r²SCAN predicts that Ge1 Hf1 O6 Zn2 [R3, #146] has a formation energy of -2.3 eV per atom. GAM gives Ga4 Sr3 [Immm, #71] (remark: doubtful: it includes the strain energy of another functional's geometry) a formation energy of -0.1 eV per atom.